When orthorhombic YPd (Cmcm, orthorhombic) is calculated with PET-MAD-S 1.6 (machine-learned potential), the lowest optical phonon at the zone centre (negative if imaginary) is 93.69 cm⁻¹. We ran rVV10 on rhombohedral YAlSe3 (R3m, rhombohedral) (in the BiAlSe3 lattice) and found that its calculated band gap is 1.14 eV. We ran r²SCAN on monoclinic Nb6W (C2/m, monoclinic) and found that its lowest optical phonon at the zone centre (negative if imaginary) is 89.74 cm⁻¹. When rhombohedral ordered Ga0.4Al0.6N (R3m, rhombohedral) (biaxially strained by -3.6% in the (0001) plane) is calculated with r²SCAN, the strain normal to the (0001) plane is 1.419 %.